When the third transition state in the aqueous cleavage of the Si-Si bond of SiH(SiH3)2-SiH3 (a cluster model of silicon) by HF2⁻ (1 further explicit water, etchant at 1 mol/L, associative path; at this point: H transfer) is calculated with B3LYP-D4/C-PCM, the Si–Si_LG distance (LG: leaving group) is 3.697 angstrom and the magnitude of the imaginary wavenumber is 561 1/cm.
We ran B3LYP-D4/C-PCM on the intermediate in the aqueous cleavage of the Si-Si bond of SiF3-SiH2F (a cluster model of silicon) by HF (3 further explicit waters, etchant at 1 mol/L, associative path; at this point: adduct) and found that its Si–Si_LG distance (LG: leaving group) is 2.360 angstrom, its Si-O bond length (entering group) is 1.988 angstrom and its angle θ between the newly formed bond and the bond to the leaving group (LG) is 178 °.
When the second intermediate formed when HF2⁻ cleaves the Si-Si bond of Si(SiH3)(OH)2-SiH3 (cluster model of silicon) in water (1 further explicit water, etchant at 1 mol/L, associative path; at this point: with the bond broken and a new group on the center) is calculated with B3LYP-D4/C-PCM, the Si–Si_LG distance (LG: leaving group) is 4.236 angstrom, the Si-F bond length (entering group) is 1.624 angstrom and the angle θ between the newly formed bond and the bond to the leaving group (LG) is 135 °.
When the intermediate in the aqueous oxidation of the Si-Si bond of SiF2-Si on an edge of a ten-atom cage cut from silicon and capped with H, as on a (100) face (a cluster model of silicon) by H2O2 with NH3 (3 further explicit waters, etchant at 1 mol/L, its parts already together, multistep oxidation; at this point: adduct) is calculated with B3LYP-D4/C-PCM, the Si–Si_LG distance (LG: leaving group) is 2.356 angstrom, the Si-O bond length (entering group) is 1.814 angstrom and the angle θ between the newly formed bond and the bond to the leaving group (LG) is 96 °.